- rhombohedral La2Y6Ge3Se5 [#166]: PET-OMat-S (machine-learned potential) volume 26.2 Å³/atom